DFT results

## As2 Mn1 Sc3 Zr3 (P31m, #157)
HSE06 results
remark: doubtful: this method may have relaxed the cell to another structure than the given one
density of states N(E) averaged over approximately EF ± 0.4 eV: 0.790 states/eV per atom

## C11b Cr2Al, Ga dopant on an Al site, 1 out of 9
r2SCAN results
remark: doubtful: the average over energy may be far from the value at the Fermi level itself, and can even change the other way
density of states N(E) averaged over approximately EF ± 0.4 eV: 0.717 states/eV per atom